Computed values

| Compound | Symmetry | System | Functional | Result | observed |
|---|---|---|---|---|---|
| La2(SeO3)3 | Cc | - | DFT (r2SCAN) | density 5.08 g/cm³; energy above competing phases 5 meV/atom; cohesive energy 4.97 eV/atom | - |
| PtTe$_{2}$ | R$\bar{3}$m | - | r²SCAN+rVV10 | density 9.16 g/cm³; energy above competing phases 25 meV/atom; cohesive energy 4.07 eV/atom; states at Fermi level 0.24 per eV per atom | PtTe2 (moncheite, P-3m1): density = 10.16 g/cm³ |
| BaHgSn | P6$_{3}$/mmc | - | DFT (r2SCAN) | density 7.38 g/cm³; energy above competing phases -28 meV/atom; cohesive energy 2.62 eV/atom; states at Fermi level 0.07 per eV per atom | - |
| Ca$_{2}$Ir$_{3}$In | R$\bar{3}$m | - | DFT (r2SCAN) | density 11.14 g/cm³; energy above competing phases 103 meV/atom; cohesive energy 5.11 eV/atom; states at Fermi level 0.69 per eV per atom | - |
| MgHfCo4 | F-43m | - | DFT (r2SCAN) | density 9.15 g/cm³; energy above competing phases 8 meV/atom; cohesive energy 4.66 eV/atom; states at Fermi level 1.20 per eV per atom | - |
| Sc$_{5}$Ni$_{2}$Au$_{3}$Sn$_{3}$Bi$_{2}$ | Imm2 | - | hybrid DFT (HSE06) | density 8.77 g/cm³; energy above competing phases 30 meV/atom | - |
| YBiTe | P4/nmm | - | r²SCAN+rVV10 | density 7.97 g/cm³; energy above competing phases -13 meV/atom; cohesive energy 4.33 eV/atom; states at Fermi level 0.12 per eV per atom | - |
| WRe2Te4 | P-1 | - | r²SCAN+rVV10 | density 10.04 g/cm³; energy above competing phases -11 meV/atom; cohesive energy 5.07 eV/atom | - |
| LaZn$_{2}$Al$_{2}$ | I4/mmm | - | DFT (r2SCAN) | density 5.44 g/cm³; energy above competing phases -36 meV/atom; cohesive energy 3.32 eV/atom; states at Fermi level 0.30 per eV per atom | - |
| Ba12CoHf10NbO36 | R3m | no spin | r²SCAN+rVV10 | density 7.99 g/cm³; cohesive energy 7.02 eV/atom | - |
| Ac3Os | C2/m | - | DFT (r2SCAN) | density 8.68 g/cm³; energy above competing phases -5 meV/atom; cohesive energy 4.75 eV/atom; states at Fermi level 0.97 per eV per atom | - |
| Sr$_{3}$In$_{4}$Ga$_{2}$As$_{6}$ | P2/m | - | DFT (r2SCAN) | density 5.37 g/cm³; energy above competing phases 26 meV/atom; cohesive energy 3.30 eV/atom | - |